Simulation summary

We ran DFT (PBEsol) on NaAsF6 (sodium hexafluoroarsenate(V)) (R-3) and found that its me* is 0.78 mₑ.

We ran DFT (PBEsol) on Al3PAs2 (Imm2) (-1% [010] uniaxial strain) (remark: doubtful) and found that its me* is 0.31 mₑ.

When cubic perovskite caesium cadmium fluoride (under biaxial strain of -2.4% in the (001) plane, other dimensions fixed) is calculated with DFT-LDA, the me* is 0.38 mₑ.

When Sr2PbSnO6 (I4/m) is calculated with mBJ, the me* is 0.33 mₑ.